With r2SCAN, we obtain for La2Zn2Ge in #12 a ρλ figure of merit along the worst transport axis of 51.2 ×10⁻¹⁶ Ω m² and a transport spin polarization of 13 %. Calculations on Na2CaV4O12 in #125 with r2SCAN yield an E_hull of 0.0 meV per atom, a cohesive energy (E_coh) of 5.66 eV/atom and a D_calc of 3.02 g cm⁻³. With HSE06, we obtain for Sr6As2PTe in #14 a theoretical band gap E_g of 0.0 eV. With r²SCAN+U, we obtain for SrLa3Mn3CrO12 in #146 an absolute value of eQV_zz/h at the chromium nucleus of 1.90 MHz and a frequency of the uppermost Cr NQR line of 0.951 MHz. With r2SCAN, we obtain for MgTaNbO6 in P21212 an E_form of -3.1 eV/atom. With r²SCAN+U, we obtain for NiPdV2O8 in P-3m1 a V/N of 12 Å3/atom. With r²SCAN+rVV10, we obtain for Tl4Y3BiSe8 in #166 a per-atom electron population of the occupied Tl(6s) states of 1.9, an occupied Tl 6s band center relative to the valence band maximum of -4.93 eV, a per-atom electron population of the occupied Tl(6p) states of 0.9, a per-atom electron population of the occupied Y(4d) states of 1.8, a per-atom electron population of the occupied Bi(6s) states of 2.0 and an occupied Bi 6s band center relative to the valence band maximum of -10.70 eV. Calculations on CaRh3SnSi in #187 with r2SCAN yield a mean Bader effective charge Q_B of Ca of 1.46 e, a mean Bader effective charge Q_B of Rh of -0.82 e, a mean Bader effective charge Q_B of Sn of 0.43 e and a mean Bader effective charge Q_B of Si of 0.58 e. With r²SCAN+rVV10, we obtain for La3SiTe2 in #71 a per-atom electron population of the occupied Te(5s) states of 1.6, a centroid of the occupied Te 5s PDOS (E_F = 0) of -11.91 eV, a per-atom electron population of the occupied Te(5p) states of 4.4 and a centroid of the occupied Te 5p PDOS (E_F = 0) of -3.65 eV. Calculations on Zn6GaAl12 in #148 with r2SCAN yield a mean Bader effective charge Q_B of Zn of -0.47 e, a mean Bader effective charge Q_B of Ga of -0.84 e and a mean Bader effective charge Q_B of Al of 0.30 e. With r2SCAN, we obtain for YNi4Al in #216 a nearest-neighbour Ni–Ni distance of 2.39 Å, a Ni–Al nearest-neighbor distance of 2.84 Å and an Y–Ni nearest-neighbor distance of 2.85 Å. With r2SCAN, we obtain for TiCu4Al in #65 a real part ε_1 of the complex permittivity for 633 nm light of 4.6 and an imaginary dielectric function ε_2(633 nm) of 22.